Simulation summary

At the r²SCAN level, Ca3 N6 Nd2 U1 (C2/m, monoclinic) shows a U–N nearest-neighbor distance of 2.22 Å, a Ca–N nearest-neighbor distance of 2.50 Å and a Nd–N nearest-neighbor distance of 2.51 Å. According to r²SCAN, Cu4 Sc3 (I4/mmm, tetragonal) has a dNN(Cu–Cu) of 2.64 Å and a Sc–Cu nearest-neighbor distance of 2.69 Å. According to r²SCAN, Cu2 Sm1 Sn2 (P4/nmm, tetragonal) has a Cu–Sn nearest-neighbor distance of 2.50 Å and a Sm–Sn nearest-neighbor distance of 3.33 Å. According to r²SCAN, Ge1 Ir2 Sb1 (Pmc2_1, orthorhombic) has an Ir–Ge nearest-neighbor distance of 2.41 Å and an Ir–Sb nearest-neighbor distance of 2.61 Å. According to r²SCAN+rVV10, K2TaCl6 (Fm-3m) has a Ta–Cl nearest-neighbor distance of 2.40 Å and a K–Cl nearest-neighbor distance of 3.46 Å. According to r²SCAN, Cr1 Ir1 O8 Sc2 (Cmmm, orthorhombic) has a Cr–O nearest-neighbor distance of 1.82 Å, an Ir–O nearest-neighbor distance of 1.88 Å and a Sc–O nearest-neighbor distance of 2.07 Å. At the r²SCAN level, Ca1 Ga2 Pd2 (P4/nmm, tetragonal) shows a Pd–Ga nearest-neighbor distance of 2.50 Å and a Ca–Pd nearest-neighbor distance of 3.17 Å. At the r²SCAN level, Co1 Ga1 Sc1 (P-62m, hexagonal) shows a Co–Ga nearest-neighbor distance of 2.48 Å and a Sc–Co nearest-neighbor distance of 2.70 Å. At the r²SCAN+rVV10 level, C14H8MnN8 (C2/c, monoclinic) shows a C–H nearest-neighbor distance of 1.08 Å, a C–N nearest-neighbor distance of 1.17 Å and a Mn–N nearest-neighbor distance of 2.16 Å. According to r²SCAN+rVV10, Gd1 K1 Te6 Th1 (Amm2, orthorhombic) has a dNN(Te–Te) of 2.78 Å, a Th–Te nearest-neighbor distance of 3.12 Å, a Gd–Te nearest-neighbor distance of 3.16 Å and a K–Te nearest-neighbor distance of 3.59 Å. According to r²SCAN, Co2 H6 Hf1 Th1 (R-3m, rhombohedral) has a Co–H nearest-neighbor distance of 1.62 Å, a Hf–H nearest-neighbor distance of 2.06 Å and a Th–H nearest-neighbor distance of 2.46 Å. According to r²SCAN, BaLa4Cu5O12 (P4/m) has a Cu–O nearest-neighbor distance of 1.90 Å, a La–O nearest-neighbor distance of 2.43 Å and a Ba–O nearest-neighbor distance of 2.93 Å. According to r²SCAN, Mo2Ga4Al3 (C2/m) has a Mo–Al nearest-neighbor distance of 2.62 Å, a dNN(Al–Al) of 2.64 Å and a dNN(Ga–Ga) of 2.64 Å. According to r²SCAN, Cr2 O8 Pb1 Sr1 (P-3m1, trigonal) has a Cr–O nearest-neighbor distance of 1.61 Å, a Pb–O nearest-neighbor distance of 2.49 Å and a Sr–O nearest-neighbor distance of 2.60 Å. At the r²SCAN level, Sb1 Ti1 V2 (P4_2/mmc, tetragonal) shows a dNN(V–V) of 2.46 Å, a dNN(Ti–Ti) of 2.55 Å and a Ti–Sb nearest-neighbor distance of 2.82 Å. At the r²SCAN level, Cu3 Ni1 Pt12 (P4/mmm, tetragonal) shows a Ni–Pt nearest-neighbor distance of 2.72 Å, a dNN(Pt–Pt) of 2.72 Å and a Pt–Cu nearest-neighbor distance of 2.73 Å.